Calculated properties

Task: estimate the G0W0@ωB97X-D3(BJ)//ωB97X-D3(BJ) result for gaseous SiMe3(OCH2CF3) (name: trimethyl(2,2,2-trifluoroethoxy)silane) (remark: not checked against measurements).
Answer: binding energy of occupied level 18 (counted from the highest, with levels of like energy grouped) 20.2 eV, binding energy of occupied level 19 (counted from the highest, with levels of like energy grouped) 22.3 eV, binding energy of occupied level 20 (counted from the highest, with levels of like energy grouped) 22.3 eV, binding energy of occupied level 21 (counted from the highest, with levels of like energy grouped) 23.2 eV, binding energy of occupied level 22 (counted from the highest, with levels of like energy grouped) 25.0 eV and binding energy of occupied level 23 (counted from the highest, with levels of like energy grouped) 31.7 eV

Q: What does G0W0@ωB97X-D3(BJ)//ωB97X-D3(BJ) give for gaseous BCl2(OPh) (name: dichloro(phenoxy)borane) (remark: not checked against measurements)?
A: The binding energy of occupied level 18 (counted from the highest, with levels of like energy grouped) is 20.3 eV, the binding energy of occupied level 19 (counted from the highest, with levels of like energy grouped) is 20.6 eV, the binding energy of occupied level 20 (counted from the highest, with levels of like energy grouped) is 23.9 eV, the binding energy of occupied level 21 (counted from the highest, with levels of like energy grouped) is 25.5 eV, the binding energy of occupied level 22 (counted from the highest, with levels of like energy grouped) is 26.2 eV and the binding energy of occupied level 23 (counted from the highest, with levels of like energy grouped) is 26.8 eV.